DFT results

Crystal  Space group  Case  Method  Remark  Result
AlB3N4  #8  -  HSE06  -  calculated band gap 3.82 eV
beta-MoGe2  I4/mmm  +1.6% uniaxial strain along [110], other dimensions held  LDA  -  density of states within about 0.2 eV of the Fermi level 0.251 states/eV per atom; mean Fermi velocity 3.767 10⁵ m/s
vanadium(III) iodide  #12  -  r2SCAN+D3(BJ)  -  volume 35.5 Å³/atom
BaPtN  #131  -  LAK  -  density of states within about 0.2 eV of the Fermi level 0.285 states/eV per atom
Cd2HgS2Te  Cm  at 3 GPa  B3LYP  -  calculated smallest direct gap 1.284 eV
GaAlBSb3  Cc  P1 order with 71% unlike pairs  r2SCAN  -  hole mass (harmonic mean over directions) 0.162 m_e; energy relative to the Cm order -17.86 meV/atom
C2H4N2Te2  P21/c  -  r2SCAN+D3(BJ)  -  mean electron mass 1.05 m_e
Lu2CN2O2  #164  -  PBEsol  -  energy of formation -2.22 eV/atom
cubic cesium manganese trichloride  -  ε_biax = +3% in the (001) plane  LDA  -  net moment 0.00 μB/atom
LuHBrI  #164  P-3m1 ordering, 15% unlike pairs  r2SCAN  doubtful: it includes the strain energy of another functional's geometry  energy relative to the P-3m1 order with 10% unlike pairs 0.792 meV/atom
V2Ti4C3N3  #156  -  PET-OMat-S (machine-learned potential)  -  lowest optical phonon at the zone centre (negative if imaginary) 83.41 cm⁻¹
C8H32B6CrO2  P21/c  at 3 GPa  HSE06  not the ground state; doubtful: the run may have ended in a false, metastable or unconverged electronic or spin state  net moment 0.04 μB/atom
CaPdO3  P63/mmc  at 8 GPa  mBJ  -  mean electron mass 1.14 m_e
Cs2Li2NiPdSe4  #25  -  PBEsol  -  lowest optical phonon at the zone centre (negative if imaginary) -44.16 cm⁻¹
InAl4AsPSb3  P1  P1 order with 60% unlike pairs  HSE06  -  volume 26.9 Å³/atom
Hf2ZrSe4Te2  #164  -  LDA  doubtful: it includes the strain energy of another functional's geometry  energy of formation -1.18 eV/atom
W2MoSiC4  #156  P3m1 ordering, 30% unlike pairs  r2SCAN  -  density 9.272 g/cm³; mean distance to the nearest neighbour 1.965 Å; lattice constant a 3.116 Å; lattice constant c 22.98 Å
CoIrAgAl3  I4/mmm  -  PBEsol  -  volume 13.7 Å³/atom
anti-Ruddlesden–Popper Ca4Bi2O  -  +4.5% equibiaxial strain in (100), other strain components zero  AM05  doubtful  mean electron mass 0.08 m_e
La2Pd2ZnCd  #164  -  r2SCAN  -  density of states within about 0.4 eV of the Fermi level 0.703 states/eV per atom
LiScRhPt  #216  constrained to the MgScRhPt lattice  PBEsol+DMFT  -  calculated band gap 0.00 eV
NbMn2Ga  Fm-3m  spins alternating (110) planes  HSE12  -  calculated band gap 0.00 eV
Ag2CuAl4  #166  -  PBEsol  -  volume 16.1 Å³/atom
Mn2CuPb  #216  -  r2SCAN  -  energy of formation 0.18 eV/atom